- BaTiTe3 (space group Pm): PBEsol (remark: doubtful) electronic DOS in a window of about ±0.2 eV centered on the Fermi energy 0.295 states/eV per atom